DD-PBE0 run on amorphous indium tantalum oxide with In:Ta = 5:1 (remark: a learned potential made the glass; not checked against measurements; larger cells give narrower gaps) finished: theoretical band gap counting localised tail states as part of the bands = 3.25 eV